DFT results

Formula, Space group, Theory, Result
Tl2In3P3S3, Pm, B1WC, calculated energy gap 1.26 eV
ordered Mg0.6Zn0.3Cd0.1, Cm, PET-MAD-S 1.6 (machine-learned potential), formation energy per atom -0.06 eV atom⁻¹